Computed values

Within transition-state theory on optB88-vdW//r2SCAN+rVV10 (no better than guessing on published processes), the initial uptake of (cyclopentadienyl)tris(dimethylamido)hafnium with no inhibitor on pair of bare Mo(110) and, as its reference, amorphous SiO$_{2}$ with 4.1 OH/nm² (precursor at 10 Pa) (remark: r2SCAN+rVV10 missed its lab check on sticking probabilities; first steps on ideal surfaces, not a film's selectivity; one patch of a glass that a learned potential made; the slab has a lower form; this approach missed its lab check on selectivity; uptake on Mo(110) may be too high) is found to have a log10 of the uptake rate on Mo(110) over that on SiO2 (150 °C) of 0.0, a log10 of the uptake rate on Mo(110) over that on SiO2 (250 °C) of 0.0 and a log10 of the uptake rate on Mo(110) over that on SiO2 (350 °C) of 0.0.